ZnCl2 (P4_2/nmc, #137), nanosheet, 1 layer; PBE+D3; ionization potential: 7.74 eV
LuYO3 (P3m1, #156), (11-20) surface, 7.2 Å film; revPBE; ionization potential: 3.99 eV